Calculated properties

| Crystal | Method | Remark | Dissociation enthalpy at 298 K [kJ mol⁻¹] |
|---|---|---|---|
| the gas-phase reaction [SnCl4]2 → 2 SnCl4 | CCSD(T)//PBE0-D3(BJ) | the dimer is a loose pair | 12.5 |